First-principles data

Within the Bethe-Salpeter equation (on r²SCAN's bands, from G0W0's gap), Na$_{3}$VO$_{3}$S (R3c) (gap: G0W0) is found to have a calculated photon energy of the first bright exciton (counted from G0W0's gap) of 3.84 eV.
Within r2SCAN, LuY(BO3)2 (R-3) is found to have a density-of-states mass of the electrons of 2.61 mₑ, an electron mass in the lightest direction of 1.18 mₑ, an electron mass in the heaviest direction of 1.18 mₑ, an electrons' distance to the next band at their edge of 0.60 eV, a density-of-states mass of the holes of 4.09 mₑ and a hole mass in the lightest direction of 1.55 mₑ.
Within r2SCAN, La3Ru2Ge3 (Cmcm) is found to have a volume of 23 Å³/atom.
Ge$_{4}$Ir$_{2}$S$_{5}$ (Cmc2$_{1}$) was studied in HSE06, where its calculated least direct gap equals 2.32 eV.
Within r2SCAN, LiCaCu$_{2}$As$_{2}$ (P$\bar{3}$m1) is found to have a net magnetic moment of 0.0 μB/atom.
Cs$_{2}$SiH$_{2}$Cl$_{4}$ (I4/mmm) was studied in r²SCAN+rVV10, where its highest vibration at Γ, without the longitudinal shift equals 2210 cm⁻¹, its strongest Raman line between 120 and 400 cm⁻¹ equals 249 cm⁻¹, its scattering efficiency of the strongest Raman line between 120 and 400 cm⁻¹ equals 56.2 10⁻⁹ per cm and steradian, its scattering efficiency of all the Raman lines between 120 and 400 cm⁻¹, longitudinal ones aside equals 84.7 10⁻⁹ per cm and steradian and its share of the strongest Raman line between 120 and 400 cm⁻¹ in the spectrum's area equals 25 %.
Within r2SCAN, RaVS3 (P63/mmc) is found to have a depth of absorption at 30.4 nm by TDDFT of 105.5 nm, a depth of absorption at 58.4 nm by TDDFT of 8.1 nm, a reflectance at 30.4 nm by TDDFT of 0.18 %, a reflectance at 58.4 nm by TDDFT of 24.4 % and a depth of absorption at 30.4 nm over that at 58.4 nm of 13.0.
scheelite-type NaLaMo$_{2}$O$_{8}$ (I$\bar{4}$) was studied in HSE06, where its calculated band gap equals 5.0 eV.
Within Boltzmann equation in PET-MAD (on a structure that the potential relaxed and DFT didn't), SrGeO$_{3}$ (Pm$\bar{3}$m) (temperature: 300) is found to have a free path beyond which half of the heat is carried at 300 K by the Boltzmann equation in a learned potential of 13.2 nm.
Within r²SCAN+rVV10, CdBrF (P4/nmm) is found to have a static dielectric constant of 17.
Within HSE06, KAlTe$_{2}$ (I4/mcm) is found to have a calculated least direct gap of 2.54 eV.
Ni$_{5}$Al$_{3}$ (Cmmm) was studied in r²SCAN, from the Fermi surface, where its mean plasma frequency equals 4.06 eV.